| crystal | symmetry | case | theory | result |
|---|---|---|---|---|
| RuNiSi4 | R-3m | at 3 GPa | PET-OMat-S (machine-learned potential) | volume 14.1 Å^3/atom |
| quartz (SiO₂) | P3₂21, No. 154 | (0001) biaxial strain, ε∥ = -4.5%, ε⊥ = 0 | PBEsol+D3(BJ) | E(ε) − E(0) 17.04 meV atom⁻¹; direction-averaged in-plane stress σip (positive for tension) -5.101 GPa |